Relaxed structures from a DFT study of S on Ru's site in RuAl (Pm-3m)

They can include metastable forms and reference structures, such as a clean host or a free molecule. Learned potentials proposed many of the starting structures, and made any amorphous part.

A periodic cell (Al64Ru63S), relaxed in PBEsol:
128
Lattice="11.9032 0 0 0 11.9032 0 0 0 11.9032" pbc="T T T"
Ru 2.874 0.029 0.028
Ru 0.029 2.874 0.028
S 0.298 0.295 0.299
Al 4.468 1.495 1.494
Al 7.412 1.496 1.495
Al 1.496 4.467 1.494
Al 4.474 4.473 1.475
Al 7.436 4.458 1.475
Al 10.41 4.453 1.477
Al 1.497 7.412 1.495
Al 4.458 7.436 1.475
Al 7.444 7.444 1.472
Al 10.4 7.414 1.483
Al 4.454 10.41 1.477
Al 7.415 10.4 1.483
Al 10.373 10.373 1.502
Al 10.305 1.555 1.554
Al 1.556 10.304 1.555
Al 1.655 1.655 1.653
Ru 0.03 0.029 2.872
Ru 11.892 8.925 2.948
Ru 8.925 11.892 2.948
Ru 3.04 3.04 3.039
Ru 5.951 2.984 2.984
Ru 8.897 3.002 3.001
Ru 11.89 2.981 2.979
Ru 8.92 5.947 2.972
Ru 11.898 5.943 2.975
Ru 2.985 5.95 2.984
Ru 5.957 5.957 2.97
Ru 3.003 8.896 3.001
Ru 5.947 8.919 2.972
Ru 8.915 8.915 2.979
Ru 2.981 11.89 2.98
Ru 5.944 11.897 2.975
Al 10.424 10.424 4.442
Al 1.496 1.495 4.466
Al 4.474 1.475 4.472
Al 7.436 1.475 4.457
Al 10.41 1.478 4.452
Al 1.476 4.473 4.472
Al 4.497 4.496 4.495
Al 7.43 4.476 4.475
Al 10.411 4.47 4.47
Al 1.476 7.436 4.457
Al 4.476 7.429 4.475
Al 7.441 7.44 4.46
Al 10.413 7.435 4.456
Al 1.479 10.41 4.452
Al 4.471 10.411 4.469
Al 7.436 10.413 4.456
Ru 0 -0.001 5.909
Ru 2.985 2.984 5.95
Ru 8.92 2.972 5.946
Ru 11.898 2.976 5.942
Ru 2.973 8.919 5.946
Ru 8.928 8.927 5.943
Ru 11.897 8.92 5.936
Ru 2.976 11.897 5.942
Ru 8.92 11.896 5.936
Ru 5.957 2.97 5.956
Ru 2.971 5.957 5.956
Ru 5.966 5.965 5.964
Ru 8.925 5.955 5.954
Ru 11.897 5.953 5.952
Ru 5.955 8.924 5.954
Ru 5.954 11.896 5.952
Al 1.496 1.496 7.411
Al 4.458 1.475 7.435
Al 7.444 1.472 7.443
Al 10.4 1.484 7.413
Al 1.476 4.458 7.435
Al 4.476 4.476 7.428
Al 7.441 4.461 7.439
Al 10.413 4.456 7.434
Al 1.473 7.444 7.443
Al 4.461 7.44 7.439
Al 7.449 7.449 7.448
Al 10.417 7.443 7.442
Al 1.484 10.399 7.413
Al 4.457 10.413 7.434
Al 7.444 10.416 7.442
Al 10.41 10.409 7.415
Ru 0 -0.001 8.889
Ru 11.892 2.949 8.924
Ru 3.003 3.002 8.896
Ru 5.947 2.972 8.918
Ru 8.915 2.98 8.914
Ru 2.973 5.947 8.918
Ru 8.928 5.944 8.927
Ru 11.897 5.937 8.919
Ru 5.955 5.955 8.923
Ru 2.981 8.915 8.914
Ru 5.944 8.927 8.926
Ru 8.925 8.925 8.924
Ru 11.893 8.94 8.94
Ru 2.95 11.892 8.924
Ru 5.937 11.896 8.919
Ru 8.941 11.893 8.939
Al 1.555 1.555 10.304
Al 4.454 1.478 10.409
Al 7.415 1.484 10.399
Al 10.374 1.502 10.372
Al 10.425 4.442 10.423
Al 1.478 4.453 10.409
Al 4.471 4.47 10.41
Al 7.436 4.456 10.412
Al 1.485 7.414 10.398
Al 4.457 7.435 10.412
Al 7.444 7.443 10.416
Al 10.41 7.416 10.408
Al 1.503 10.373 10.372
Al 4.443 10.424 10.423
Al 7.417 10.409 10.408
Al 10.405 10.405 10.403
Ru 5.91 -0.001 11.902
Ru 8.89 -0.001 11.902
Ru 8.925 2.949 11.891
Ru 2.981 2.98 11.889
Ru 5.944 2.976 11.896
Ru 0 5.91 11.902
Ru 2.976 5.943 11.896
Ru 8.92 5.937 11.896
Ru 5.954 5.953 11.896
Ru 0 8.89 11.901
Ru 2.95 8.925 11.891
Ru 5.937 8.92 11.895
Ru 8.941 8.941 11.892
